Simulation summary

Task: estimate the DFT-HSE06 result for the N_{C}–N_{C} center in C (carbon) [Fd-3m] (most stable geometry for each charge state).
Answer: defect level E(+1/0) − Ev, hydrostatic strain with ΔV/V₀ = -1.5% 1.268 eV, defect level E(+1/0) − Ev, hydrostatic strain with ΔV/V₀ = +1.5% 1.229 eV, defect level (+1/0) above Ev with -2% biaxial strain in the (001) plane, in the energetically preferred orientation 1.143 eV, defect level (+1/0) above Ev with +2% biaxial strain in the (001) plane, in the energetically preferred orientation 0.944 eV, Fermi level above EV at which the stable charge state changes between +1 and 0, for the lowest-energy defect orientation at -1% strain under uniaxial stress along [110] 1.168 eV and Fermi level above EV at which the stable charge state changes between +1 and 0, for the lowest-energy defect orientation at +1% strain under uniaxial stress along [110] 1.133 eV

Task: estimate the DFT-HSE06 result for Te on Si's site in diamond cubic Si [Fd-3m] (in its lowest form at each charge).
Answer: defect level E(+1/0) − Ev, hydrostatic strain with ΔV/V₀ = -1.5% 0.989 eV, defect level E(+1/0) − Ev, hydrostatic strain with ΔV/V₀ = +1.5% 1.024 eV, CTL (+1/0) referenced to the valence band edge, -2% in-plane biaxial strain on (001) 0.848 eV, defect level E(+1/0) − Ev, uniaxially stressed along [110] to -1% strain 0.919 eV and defect level E(+1/0) − Ev, uniaxially stressed along [110] to +1% strain 0.961 eV

Q: What does DFT-HSE06 give for Co_{B} in BN (boron nitride) [F-43m] (most stable geometry for each charge state) (remark: the spin is unsure; not checked against measurements)?
A: The defect level E(+1/0) − Ev, hydrostatic strain with ΔV/V₀ = -1.5% is 1.054 eV, the defect level E(+1/0) − Ev, hydrostatic strain with ΔV/V₀ = +1.5% is 0.989 eV, the defect level (+1/0) above Ev with -2% biaxial strain in the (001) plane, in the energetically preferred orientation is 1.024 eV, the defect level (+1/0) above Ev with +2% biaxial strain in the (001) plane, in the energetically preferred orientation is 0.692 eV, the Fermi level above EV at which the stable charge state changes between +1 and 0, for the lowest-energy defect orientation at -1% strain under uniaxial stress along [110] is 0.961 eV and the Fermi level above EV at which the stable charge state changes between +1 and 0, for the lowest-energy defect orientation at +1% strain under uniaxial stress along [110] is 0.991 eV.

Task: estimate the DFT-HSE06 result for B on Al's site next to a vacancy of N in wurtzite AlN [P63mc] (in its lowest form at each charge) (remark: not checked against measurements).
Answer: defect level E(0/-1) − Ev, hydrostatic strain with ΔV/V₀ = -1.5% 4.870 eV, defect level E(0/-1) − Ev, hydrostatic strain with ΔV/V₀ = +1.5% 4.643 eV, CTL (0/-1) referenced to the valence band edge, -2% in-plane biaxial strain on (001) 5.188 eV, Fermi level above EV at which the stable charge state changes between 0 and -1, for the lowest-energy defect orientation at -1% strain under uniaxial stress along [100] 4.906 eV and Fermi level above EV at which the stable charge state changes between 0 and -1, for the lowest-energy defect orientation at +1% strain under uniaxial stress along [100] 4.694 eV

Q: What does DFT-HSE06 give for Na_{Ga} in wurtzite gallium nitride [P63mc] (most stable geometry for each charge state) (remark: not checked against measurements)?
A: The defect level E(0/-1) − Ev, hydrostatic strain with ΔV/V₀ = -1.5% is 0.881 eV, the defect level E(0/-1) − Ev, hydrostatic strain with ΔV/V₀ = +1.5% is 0.894 eV, the CTL (0/-1) referenced to the valence band edge, -2% in-plane biaxial strain on (001) is 0.838 eV, the CTL (0/-1) referenced to the valence band edge, +2% in-plane biaxial strain on (001) is 0.807 eV, the Fermi level above EV at which the stable charge state changes between 0 and -1, for the lowest-energy defect orientation at -1% strain under uniaxial stress along [100] is 0.833 eV and the Fermi level above EV at which the stable charge state changes between 0 and -1, for the lowest-energy defect orientation at +1% strain under uniaxial stress along [100] is 0.847 eV.

Q: What does DFT-HSE06 give for the C_{O}–H_{i} center in monoclinic hafnium oxide (most stable geometry for each charge state) (remark: its two charges lie on unlike sites or axes; not checked against measurements)?
A: The defect level E(+1/-1) − Ev, hydrostatic strain with ΔV/V₀ = -1.5% is 2.926 eV, the defect level E(+1/-1) − Ev, hydrostatic strain with ΔV/V₀ = +1.5% is 2.848 eV, the CTL (+1/-1) referenced to the valence band edge, -2% in-plane biaxial strain on (001) is 2.909 eV, the CTL (+1/-1) referenced to the valence band edge, +2% in-plane biaxial strain on (001) is 2.907 eV, the defect level E(+1/-1) − Ev, uniaxially stressed along [100] to -1% strain is 2.905 eV and the defect level E(+1/-1) − Ev, uniaxially stressed along [100] to +1% strain is 2.858 eV.

Q: What does DFT-HSE06 give for W_{In} in InGaZnO4 (IGZO) [P2/m] (cation-ordered supercell, global-minimum configuration found per charge state) (remark: a doubtful state; the supercell may bias an open shell's anisotropy; its two charges lie on unlike sites or axes; not checked against measurements)?
A: The defect level E(+3/+2) − Ev, hydrostatic strain with ΔV/V₀ = -1.5% is 1.955 eV, the defect level E(+3/+2) − Ev, hydrostatic strain with ΔV/V₀ = +1.5% is 2.212 eV, the CTL (+3/+2) referenced to the valence band edge, -2% in-plane biaxial strain on (001) is 2.320 eV, the CTL (+3/+2) referenced to the valence band edge, +2% in-plane biaxial strain on (001) is 2.036 eV, the defect level E(+3/+2) − Ev, uniaxially stressed along [100] to -1% strain is 2.056 eV and the defect level E(+3/+2) − Ev, uniaxially stressed along [100] to +1% strain is 2.112 eV.

Q: What does DFT-HSE06 give for the C_{O}–Li_{i} center in monoclinic gallium oxide (most stable geometry for each charge state) (remark: its two charges lie on unlike sites or axes; not checked against measurements)?
A: The defect level E(+1/-1) − Ev, hydrostatic strain with ΔV/V₀ = -1.5% is 3.359 eV, the defect level E(+1/-1) − Ev, hydrostatic strain with ΔV/V₀ = +1.5% is 3.288 eV, the CTL (+1/-1) referenced to the valence band edge, -2% in-plane biaxial strain on (001) is 3.223 eV, the CTL (+1/-1) referenced to the valence band edge, +2% in-plane biaxial strain on (001) is 3.312 eV, the defect level E(+1/-1) − Ev, uniaxially stressed along [100] to -1% strain is 3.309 eV and the defect level E(+1/-1) − Ev, uniaxially stressed along [100] to +1% strain is 3.334 eV.

Q: What does DFT-HSE06 give for Co_{Al} in corundum (alumina) (most stable geometry for each charge state) (remark: the supercell may bias an open shell's anisotropy; not checked against measurements)?
A: The defect level E(+1/0) − Ev, hydrostatic strain with ΔV/V₀ = -1.5% is 1.122 eV, the defect level E(+1/0) − Ev, hydrostatic strain with ΔV/V₀ = +1.5% is 1.125 eV, the CTL (+1/0) referenced to the valence band edge, -2% in-plane biaxial strain on (001) is 1.054 eV, the CTL (+1/0) referenced to the valence band edge, +2% in-plane biaxial strain on (001) is 0.978 eV, the defect level E(+1/0) − Ev, uniaxially stressed along [100] to -1% strain is 1.111 eV and the defect level E(+1/0) − Ev, uniaxially stressed along [100] to +1% strain is 1.099 eV.

Q: What does DFT-HSE06 give for Tc on Mg's site in MgO [Fm-3m] (in its lowest form at each charge) (remark: the supercell may bias an open shell's anisotropy; not checked against measurements)?
A: The defect level E(+1/0) − Ev, hydrostatic strain with ΔV/V₀ = -1.5% is 4.104 eV, the defect level E(+1/0) − Ev, hydrostatic strain with ΔV/V₀ = +1.5% is 4.104 eV, the defect level (+1/0) above Ev with -2% biaxial strain in the (001) plane, in the energetically preferred orientation is 4.037 eV, the defect level (+1/0) above Ev with +2% biaxial strain in the (001) plane, in the energetically preferred orientation is 4.098 eV, the Fermi level above EV at which the stable charge state changes between +1 and 0, for the lowest-energy defect orientation at -1% strain under uniaxial stress along [110] is 4.067 eV and the Fermi level above EV at which the stable charge state changes between +1 and 0, for the lowest-energy defect orientation at +1% strain under uniaxial stress along [110] is 4.062 eV.

Task: estimate the DFT-HSE06 result for a vacancy of Hf in HfZrO4 [Pc] (an ordered alloy, in its lowest form at each charge) (remark: not checked against measurements).
Answer: defect level E(-2/-4) − Ev, hydrostatic strain with ΔV/V₀ = -1.5% 2.013 eV, defect level E(-2/-4) − Ev, hydrostatic strain with ΔV/V₀ = +1.5% 1.904 eV, CTL (-2/-4) referenced to the valence band edge, -2% in-plane biaxial strain on (001) 2.115 eV, CTL (-2/-4) referenced to the valence band edge, +2% in-plane biaxial strain on (001) 1.809 eV, defect level E(-2/-4) − Ev, uniaxially stressed along [100] to -1% strain 1.981 eV and defect level E(-2/-4) − Ev, uniaxially stressed along [100] to +1% strain 1.929 eV

Q: What does DFT-HSE06 give for Y_{Si} in zinc-blende Si0.5Ge0.5 [F-43m] (ordered alloy, lowest-energy configuration for each charge state) (remark: not checked against measurements)?
A: The defect level E(+1/0) − Ev, hydrostatic strain with ΔV/V₀ = -1.5% is 0.161 eV, the defect level E(+1/0) − Ev, hydrostatic strain with ΔV/V₀ = +1.5% is 0.110 eV and the Fermi level above EV at which the stable charge state changes between +1 and 0, for the lowest-energy defect orientation at +1% strain under uniaxial stress along [110] is 0.135 eV.

Task: estimate the DFT-HSE06 result for Pt_{Si} in α-quartz silica (most stable geometry for each charge state) (remark: the spin is unsure; the supercell may bias an open shell's anisotropy; not checked against measurements).
Answer: defect level E(+1/0) − Ev, hydrostatic strain with ΔV/V₀ = -1.5% 1.321 eV, defect level E(+1/0) − Ev, hydrostatic strain with ΔV/V₀ = +1.5% 1.156 eV, CTL (+1/0) referenced to the valence band edge, -2% in-plane biaxial strain on (001) 1.509 eV, CTL (+1/0) referenced to the valence band edge, +2% in-plane biaxial strain on (001) 0.988 eV, Fermi level above EV at which the stable charge state changes between +1 and 0, for the lowest-energy defect orientation at -1% strain under uniaxial stress along [100] 1.291 eV and Fermi level above EV at which the stable charge state changes between +1 and 0, for the lowest-energy defect orientation at +1% strain under uniaxial stress along [100] 1.189 eV

Task: estimate the DFT-HSE06 result for interstitial Ti in beta-Si3N4 [P63/m] (in its lowest form at each charge) (remark: the supercell may bias an open shell's anisotropy; not checked against measurements).
Answer: defect level E(+2/+1) − Ev, hydrostatic strain with ΔV/V₀ = -1.5% 2.782 eV, defect level E(+2/+1) − Ev, hydrostatic strain with ΔV/V₀ = +1.5% 2.779 eV, CTL (+2/+1) referenced to the valence band edge, -2% in-plane biaxial strain on (001) 2.709 eV, CTL (+2/+1) referenced to the valence band edge, +2% in-plane biaxial strain on (001) 2.841 eV, defect level E(+2/+1) − Ev, uniaxially stressed along [100] to -1% strain 2.766 eV and defect level E(+2/+1) − Ev, uniaxially stressed along [100] to +1% strain 2.786 eV

Q: What does DFT-HSE06 give for Cl on C's site in 3C-SiC [F-43m] (in its lowest form at each charge) (remark: not checked against measurements)?
A: The defect level E(+3/+2) − Ev, hydrostatic strain with ΔV/V₀ = -1.5% is 1.496 eV, the defect level E(+3/+2) − Ev, hydrostatic strain with ΔV/V₀ = +1.5% is 1.491 eV, the CTL (+3/+2) referenced to the valence band edge, -2% in-plane biaxial strain on (001) is 1.402 eV, the CTL (+3/+2) referenced to the valence band edge, +2% in-plane biaxial strain on (001) is 1.327 eV, the defect level E(+3/+2) − Ev, uniaxially stressed along [110] to -1% strain is 1.423 eV and the defect level E(+3/+2) − Ev, uniaxially stressed along [110] to +1% strain is 1.449 eV.

Q: What does DFT-HSE06 give for Vac_{O} in sinoite (disilicon dinitride oxide) (most stable geometry for each charge state) (remark: the supercell may bias an open shell's anisotropy; not checked against measurements)?
A: The defect level E(0/-1) − Ev, hydrostatic strain with ΔV/V₀ = -1.5% is 5.776 eV, the defect level E(0/-1) − Ev, hydrostatic strain with ΔV/V₀ = +1.5% is 5.679 eV, the CTL (0/-1) referenced to the valence band edge, -2% in-plane biaxial strain on (001) is 5.889 eV, the defect level E(0/-1) − Ev, uniaxially stressed along [100] to -1% strain is 5.749 eV and the defect level E(0/-1) − Ev, uniaxially stressed along [100] to +1% strain is 5.685 eV.

Q: What does DFT-HSE06 give for the F_{i}–H_{i} center in fluorite calcium fluoride (most stable geometry for each charge state) (remark: the supercell may bias an open shell's anisotropy; not checked against measurements)?
A: The defect level E(+1/0) − Ev, hydrostatic strain with ΔV/V₀ = -1.5% is 0.688 eV, the defect level E(+1/0) − Ev, hydrostatic strain with ΔV/V₀ = +1.5% is 0.778 eV, the defect level (+1/0) above Ev with -2% biaxial strain in the (001) plane, in the energetically preferred orientation is 0.608 eV, the defect level (+1/0) above Ev with +2% biaxial strain in the (001) plane, in the energetically preferred orientation is 0.721 eV, the Fermi level above EV at which the stable charge state changes between +1 and 0, for the lowest-energy defect orientation at -1% strain under uniaxial stress along [110] is 0.731 eV and the Fermi level above EV at which the stable charge state changes between +1 and 0, for the lowest-energy defect orientation at +1% strain under uniaxial stress along [110] is 0.749 eV.

Task: estimate the DFT-HSE06 result for the Vac_{S}–Vac_{S} center in sphalerite (zinc sulfide) (most stable geometry for each charge state) (remark: not checked against measurements).
Answer: defect level E(+2/0) − Ev, hydrostatic strain with ΔV/V₀ = -1.5% 1.696 eV, defect level E(+2/0) − Ev, hydrostatic strain with ΔV/V₀ = +1.5% 1.944 eV, defect level (+2/0) above Ev with +2% biaxial strain in the (001) plane, in the energetically preferred orientation 1.894 eV and Fermi level above EV at which the stable charge state changes between +2 and 0, for the lowest-energy defect orientation at +1% strain under uniaxial stress along [110] 1.829 eV

Task: estimate the DFT-HSE06 result for interstitial H in zinc-blende GaP [F-43m] (in its lowest form at each charge) (remark: not checked against measurements).
Answer: defect level E(+1/-1) − Ev, hydrostatic strain with ΔV/V₀ = -1.5% 1.272 eV, defect level E(+1/-1) − Ev, hydrostatic strain with ΔV/V₀ = +1.5% 1.349 eV, defect level (+1/-1) above Ev with +2% biaxial strain in the (001) plane, in the energetically preferred orientation 1.240 eV, Fermi level above EV at which the stable charge state changes between +1 and -1, for the lowest-energy defect orientation at -1% strain under uniaxial stress along [110] 1.241 eV and Fermi level above EV at which the stable charge state changes between +1 and -1, for the lowest-energy defect orientation at +1% strain under uniaxial stress along [110] 1.299 eV

Q: What does DFT-HSE06 give for the Al_{In}–C_{O} center in bixbyite indium oxide (most stable geometry for each charge state) (remark: not checked against measurements)?
A: The defect level E(+4/+2) − Ev, hydrostatic strain with ΔV/V₀ = -1.5% is 2.189 eV, the defect level (+4/+2) above Ev with -2% biaxial strain in the (001) plane, in the energetically preferred orientation is 2.096 eV, the defect level (+4/+2) above Ev with +2% biaxial strain in the (001) plane, in the energetically preferred orientation is 2.252 eV, the Fermi level above EV at which the stable charge state changes between +4 and +2, for the lowest-energy defect orientation at -1% strain under uniaxial stress along [110] is 2.214 eV and the Fermi level above EV at which the stable charge state changes between +4 and +2, for the lowest-energy defect orientation at +1% strain under uniaxial stress along [110] is 2.246 eV.

Task: estimate the DFT-HSE06 result for Ge_{La} in hexagonal lanthanum oxide [P-3m1] (most stable geometry for each charge state) (remark: not checked against measurements).
Answer: defect level E(+1/-1) − Ev, hydrostatic strain with ΔV/V₀ = -1.5% 3.454 eV, defect level E(+1/-1) − Ev, hydrostatic strain with ΔV/V₀ = +1.5% 3.408 eV, CTL (+1/-1) referenced to the valence band edge, -2% in-plane biaxial strain on (001) 3.612 eV, CTL (+1/-1) referenced to the valence band edge, +2% in-plane biaxial strain on (001) 3.162 eV, Fermi level above EV at which the stable charge state changes between +1 and -1, for the lowest-energy defect orientation at -1% strain under uniaxial stress along [100] 3.412 eV and Fermi level above EV at which the stable charge state changes between +1 and -1, for the lowest-energy defect orientation at +1% strain under uniaxial stress along [100] 3.391 eV

Q: What does DFT-HSE06 give for the C_{O}–H_{i} center in monoclinic zirconia (most stable geometry for each charge state) (remark: its two charges lie on unlike sites or axes; not checked against measurements)?
A: The defect level E(+1/-1) − Ev, hydrostatic strain with ΔV/V₀ = -1.5% is 2.998 eV, the defect level E(+1/-1) − Ev, hydrostatic strain with ΔV/V₀ = +1.5% is 2.917 eV, the CTL (+1/-1) referenced to the valence band edge, -2% in-plane biaxial strain on (001) is 3.020 eV, the CTL (+1/-1) referenced to the valence band edge, +2% in-plane biaxial strain on (001) is 2.940 eV, the defect level E(+1/-1) − Ev, uniaxially stressed along [100] to -1% strain is 2.983 eV and the defect level E(+1/-1) − Ev, uniaxially stressed along [100] to +1% strain is 2.920 eV.

Task: estimate the DFT-HSE06 result for Mn_{i} in diamond-cubic germanium (most stable geometry for each charge state).
Answer: defect level E(+2/+1) − Ev, hydrostatic strain with ΔV/V₀ = -1.5% 0.464 eV, defect level E(+2/+1) − Ev, hydrostatic strain with ΔV/V₀ = +1.5% 0.523 eV, defect level (+2/+1) above Ev with -2% biaxial strain in the (001) plane, in the energetically preferred orientation 0.313 eV, defect level (+2/+1) above Ev with +2% biaxial strain in the (001) plane, in the energetically preferred orientation 0.336 eV, Fermi level above EV at which the stable charge state changes between +2 and +1, for the lowest-energy defect orientation at -1% strain under uniaxial stress along [110] 0.404 eV and Fermi level above EV at which the stable charge state changes between +2 and +1, for the lowest-energy defect orientation at +1% strain under uniaxial stress along [110] 0.454 eV

Task: estimate the DFT-HSE06 result for Zn on Ge's site in rutile GeO2 [P42/mnm] (in its lowest form at each charge) (remark: the supercell may bias an open shell's anisotropy; not checked against measurements).
Answer: defect level E(0/-1) − Ev, hydrostatic strain with ΔV/V₀ = -1.5% 0.381 eV, defect level E(0/-1) − Ev, hydrostatic strain with ΔV/V₀ = +1.5% 0.513 eV, CTL (0/-1) referenced to the valence band edge, -2% in-plane biaxial strain on (001) 0.398 eV, CTL (0/-1) referenced to the valence band edge, +2% in-plane biaxial strain on (001) 0.499 eV, defect level E(0/-1) − Ev, uniaxially stressed along [100] to -1% strain 0.449 eV and defect level E(0/-1) − Ev, uniaxially stressed along [100] to +1% strain 0.462 eV